First-principles data

Within r²SCAN, Mg-substituted polar orthorhombic ZrO2 with Mg on 3.12% of cation sites and 1.56% of the O sites vacant to compensate it (lattice-matched to the polar phase's (111) plane under -1% biaxial strain, own minimum-energy orientation, cation disorder from a single Zr31MgO63 SQS) (remark: not checked against measurements) is found to have a minimum pseudocubic lattice parameter of 5.058 Å, a median of the three pseudocubic lattice parameters of 5.090 Å and a longest pseudocubic lattice parameter of 5.256 Å.
antipolar orthorhombic (Pbca) HfO2 with Ce on 9.38% of the cation sites (stress-free, one quasi-random Hf29Ce3O64 cell) was studied in r²SCAN, where its minimum pseudocubic lattice parameter equals 5.053 Å, its median of the three pseudocubic lattice parameters equals 5.107 Å and its longest pseudocubic lattice parameter equals 5.257 Å.